Sn2Cd3BaO8 (#6) was studied in vdW-DF3-opt2, where its ΔH_mix relative to Ba2SnO4 (Pbam) and Cd2SnO4 (Pbam) equals 26.41 meV/atom.